DFT results

Calculations on Ba₂RuN₄ (Pnma) with r2SCAN+rVV10 yield a crystal density of 5.77 g cm⁻³, an energy relative to competing phases of 70 meV atom⁻¹ and a cohesive energy E_c of 4.91 eV/atom.

With r2SCAN+U, we obtain for Tl2W3O12 (C2/c) a weight fraction released as O₂ in the first step of 2.0 %.

Calculations on BaPbTe₂ (R3̄m) with r2SCAN+rVV10 yield a G of 20 GPa and a Young modulus of 52 GPa.

With r²SCAN, we obtain for Sc2Ge2Te5 (P-3m1) a G of 18 GPa and a Young modulus of 44 GPa.

Calculations on the (011) surface plane of diiron carbide (Fe₂C) (Pnnm) (slab: large) with RPBE yield a H adsorption energy (RPBE) of 0.11 eV.

Calculations on CsNb₃O₆ (Cm) with r2SCAN+rVV10 yield a crystal density of 4.85 g cm⁻³, an energy relative to competing phases of 136 meV atom⁻¹ and a cohesive energy E_c of 6.39 eV/atom.

Calculations on Al₃BC (Pnma) with r²SCAN yield a crystal density of 2.86 g cm⁻³, an energy relative to competing phases of -75 meV atom⁻¹ and a cohesive energy E_c of 5.11 eV/atom.

With r²SCAN, we obtain for BaNi₃₀N₆ (Cmmm) a mean atomic volume of 12.4 Å3/atom.